Simulation summary

r2SCAN run on Np1 O8 Pb2 Tl1 (Cmmm) finished: computed band gap with spin-orbit coupling = 0.00 eV